First-principles data

* α-beryllium sulphate, negative charge carriers (e⁻): HSE06 with spin–orbit coupling S at carrier concentration 1e+18 cm⁻³ and T = 300 K -424 μV K⁻¹, S at carrier concentration 1e+19 cm⁻³ and T = 300 K -232 μV K⁻¹, S at carrier concentration 1e+20 cm⁻³ and T = 300 K -79 μV K⁻¹
* MgZrN2 in R-3m, electrons: HSE06 with spin–orbit coupling S at carrier concentration 1e+18 cm⁻³ and T = 300 K -488 μV K⁻¹, S at carrier concentration 1e+19 cm⁻³ and T = 300 K -293 μV K⁻¹, S at carrier concentration 1e+20 cm⁻³ and T = 300 K -120 μV K⁻¹, S at carrier concentration 1e+21 cm⁻³ and T = 300 K -31 μV K⁻¹